Simulation summary

PET-OMat-S (machine-learned potential) run on orthorhombic Hf₂ZrTi₂N₅ (Imm2, #44) (remark: without LO-TO splitting) finished: highest optical phonon frequency at Γ = 548 cm-1
PET-OMAD-S (machine-learned potential) run on hexagonal HfZrN₂ (P6̄m2, #187) (remark: without LO-TO splitting) finished: highest optical phonon frequency at Γ = 636 cm-1
SevenNet-0 (machine-learned potential) run on orthorhombic CoMnAs₂ (Pmn2₁, #31) (remark: without LO-TO splitting) finished: highest optical phonon frequency at Γ = 261 cm-1
MACE-MPA-0 (machine-learned potential) run on orthorhombic PtNiCu₂ (Pmm2, #25) (remark: without LO-TO splitting) finished: highest optical phonon frequency at Γ = 225 cm-1